First-principles data

Task: estimate the GGA-PBE result for the orthorhombic CuSe₂(1 0 0) surface [Pnnm] (t_film = 15.0 Å).
Answer: N(E) within ~0.2 eV of EF 0.446 states/eV per atom

Q: What does PBE+D3(BJ) give for trigonal VAsBr [P3m1]?
A: The N(E) within ~0.2 eV of EF is 0.714 states/eV per atom, the mean magnitude of the group velocity on the Fermi surface is 2.255 10⁵ m/s, the spin polarization P close to the Fermi level is 20.61 % and the highest spin magnetic moment among all atomic sites is 0.671 μ_B.

Q: What does GGA-PBEsol give for the AlB2-type HfB₂(112̄0) surface (t_film = 7.8 Å)?
A: The N(E) within ~0.2 eV of EF is 0.442 states/eV per atom.

Q: What does rev-vdW-DF2 give for a (10-10) film of Zn (thickness ≈ 11 Å)?
A: The N(E) within ~0.2 eV of EF is 0.278 states/eV per atom.